Calculated properties

Crystal & Symmetry & Case & Functional & Remark & Result & experiment \\
\hline
AgSbS2 & Pnma & (100) surface, 15.4 Å film & HSE06 & - & ionization potential 6.08 eV & - \\
Ni$_3$B & P1 & - & PBEsol & - & lattice constant a 4.137 Å; lattice constant b 6.251 Å; lattice constant c 6.251 Å & - \\
Bi2Ge3O9 & P63/m & Ir substituting for Ge, 1 in 6 & LDA & doubtful: it includes the strain energy of another functional's geometry & substitution energy 4.56 eV & - \\
As2Se3 & C2/m & Ti substituting for As (6-fold site), 4.17% Ti & rVV10 & - & calculated widest gap near the Fermi level 0.611 eV & undoped As2Se3 (amorphous): optical gap 1.76 eV (298 K, Tauc gap) \\